Calculated properties

[rev-vdW-DF2 with HSE06 band edges] Si2CN4 (silicon carbodiimide nitride) [No. 41], vanadium-for-carbon substitution, with the pure elements as reservoirs (remark: not converged with the cell's size; not checked against measurements): midgap formation energy = 1.45 eV, equilibrium charge state for a mid-gap Fermi level = 0.00 e
[HSE] ordered Ga0.5Al0.5Sb [No. 115], interstitial phosphorus (P_i), an ordered alloy, with the pure elements as reservoirs (remark: a lower state may be missing; not checked against measurements): midgap formation energy = 2.42 eV, equilibrium charge state for a mid-gap Fermi level = -1 e, formation energy at the VBM for charge state +1 = 2.01 eV, formation energy at the VBM for charge state -1 = 2.96 eV